DFT results

## *MoBr2 + *H → *MoBr + *HBr on Mo(321)
harmonic transition-state theory on r²SCAN+rVV10//rev-vdW-DF2 results
remark: the same calculation in rev-vdW-DF2 missed its lab check on barriers; the path may rise further; only an estimate, as no saddle converged
log10 of the forward rate constant in s⁻¹ (200 °C, per site at unit coverages): -18.0
log10 of the forward rate constant in s⁻¹ (300 °C, per site at unit coverages): -12.1
log10 of the forward rate constant in s⁻¹ (400 °C, per site at unit coverages): -7.9
log10 of the backward rate constant in s⁻¹ (300 °C, per site at unit coverages): 10.4